First-principles data

A two-dimensional crystal of CdSn2O2Br2 was studied in LDA, where its E_vac − E_VBM equals 6.09 eV. the ordered Mg0.5Zn0.5S0.5Se0.5(11-20) surface (R3m) (6.0 Å film) was studied in vdW-DF-cx (remark: doubtful: it includes the strain energy of another functional's geometry), where its surface energy σ equals 0.70 J/m². Within EAM (force field), Pd3Au8 (C2/m) is found to have a cell volume per atom of 16.3 Å^3/atom. Within r²SCAN+D3(BJ), NbW3S7Se (Cm) is found to have a density of states within about 0.4 eV of the Fermi energy of 0.263 states/eV per atom. Within HSE06, ZrSiO4 (I41/amd) is found to have a calculated maximum gap around the Fermi energy of 6.545 eV and a calculated energy gap between occupied and unoccupied states of 6.545 eV. Experiment gives ZrSiO4 (I41/amd) a band gap of 6.5 eV (body-centred tetragonal, approximate experimental value). the Ca2Zn3(100) surface (P4/mbm) (14.1 Å film) was studied in OFR2, where its work function φ equals 2.68 eV. Within PET-OMat-S (machine-learned potential), CsRbMnI6 (F-43m) is found to have a cell volume per atom of 43.1 Å^3/atom. Within r²SCAN+rVV10, a neutral missing strontium atom in distrontium stannate (Pbam) (28-atom cell, from the pure elements) (remark: doubtful: it includes the strain energy of another functional's geometry) is found to have an E_form of 9.35 eV. Within PET-OMAD-S (machine-learned potential), gallium incorporated on the germanium sublattice (site 1 of 8) in TaNb2MoGe8 (Pm) (1 in 16) is found to have a substitution energy of 0.43 eV. TiFe3Al2 (P4/mmm) was studied in OFR2, where its total magnetic moment per atom equals 0.23 μB/atom. ordered Cd0.2Zn0.8S0.6Se0.4 (I-4m2) was studied in r2SCAN, where its length of lattice vector a equals 3.939 Å, its cell parameter along the c axis equals 28.15 Å, its D_calc equals 4.777 g/cm^3, its average nearest-neighbor distance equals 2.398 Å and its minimum atomic pair distance r_min equals 2.353 Å. A neutral La vacancy in La3FeAl3Si2 (P31m) (27-atom cell) was studied in HSE06, where its density of states within about 0.4 eV of the Fermi energy equals 0.322 states/eV per atom, its spin polarization around the Fermi energy equals 18.89 %, its total magnetization of the cell equals 7.133 μB and its max. atomic spin moment ms equals 3.010 μB. Within PBEsol, Ta2Co6B (Fm-3m) is found to have an elastic stiffness coefficient c44 of 129.6 GPa, a max. atomic spin moment ms of 0.165 μB, a νH of 0.308, an isotropic aggregate VP of 5.985 km/s, a transverse elastic wave velocity in the polycrystal of 3.153 km/s and a Debye temperature derived from elastic moduli of 472.9 K. Within PBEsol, YSc2Ag3S6 (P31m) is found to have a static εr of 19.9. Within PBEsol, the (001) surface of Y4RhNi (C2/c) (5.0 Å film) is found to have a density of states within about 0.2 eV of the Fermi energy of 1.029 states/eV per atom. Within PBEsol, a neutral rhodium antisite on the iridium site (site 1 of 2) in Y2Ir4RhB4 (Fmmm) (33-atom cell, from the pure elements) is found to have an E_form of -0.13 eV. Within QSGW, barium incorporated on the calcium sublattice in davemaoite (monocalcium silicate) (Pm-3m) (1 in 8) is found to have a calculated maximum gap around the Fermi energy of 7.201 eV and a calculated energy gap between occupied and unoccupied states of 7.201 eV. A two-dimensional crystal of HgIrCl6 (C2) (1 layer) was studied in vdW-DF-cx, where its work function φ equals 6.70 eV. Ba2ZnO3 (C2/c) was studied in RS-DDH+SOC, where its calculated maximum gap around the Fermi energy equals 5.151 eV and its calculated energy gap between occupied and unoccupied states equals 5.151 eV. Within BEEF-vdW, the Sc4NS(010) surface (C2/m) (8.4 Å film) is found to have a calculated band gap of 0.00 eV. A neutral missing phosphorus atom in ordered LiBa0.5Ca0.5P (P-3m1) (54-atom cell) was studied in HSE06, where its calculated maximum gap around the Fermi energy equals 0.886 eV and its calculated energy gap between occupied and unoccupied states equals 0.000 eV. Molybdenum incorporated on the scandium sublattice in B1 scandium(III) nitride (1 in 16) was studied in PET-MAD-S 1.6 (machine-learned potential), where its substitution energy equals 3.79 eV. Within PBEsol, niobium incorporated on the vanadium sublattice in V2WFe (Fm-3m) (1 in 16) is found to have a substitution energy of 0.53 eV. ordered Mg0.25Zn0.75S0.5Te0.5 (Pm) was studied in r²SCAN+SOC, where its calculated maximum gap around the Fermi energy equals 1.146 eV and its calculated energy gap between occupied and unoccupied states equals 1.146 eV.